DFT results

Task: estimate the PBEsol result for tetragonal ordered LiZnAs0.5P0.5 (P-4m2, #115).
Answer: excess enthalpy over a mechanical mixture of F-43m LiZnP and F-43m LiZnAs 4.631 meV per atom